First-principles data

- Ba$_{0.5}$Ca$_{0.5}$Hf$_{0.25}$Ti$_{0.75}$O$_3$/calcium stannate heterojunction on a (001) LSAT substrate: a dielectric-dependent hybrid + spin-orbit coupling valence band step from CaSnO$_3$ to Ba$_{0.5}$Ca$_{0.5}$Hf$_{0.25}$Ti$_{0.75}$O$_3$ 0.839 eV, theoretical energy gap of Ba$_{0.5}$Ca$_{0.5}$Hf$_{0.25}$Ti$_{0.75}$O$_3$ 3.599 eV, theoretical energy gap of CaSnO$_3$ 5.334 eV
- β-Al0.75In0.5Ga0.75O3/β-Al0.5Ga1.5O3 on β-Ga2O3(001): a dielectric-dependent hybrid + spin-orbit coupling (remark: this method failed a lab check: barrier for holes) valence band step from β-Al$_{0.5}$Ga$_{1.5}$O$_3$ to β-Al$_{0.75}$In$_{0.5}$Ga$_{0.75}$O$_3$ 0.089 eV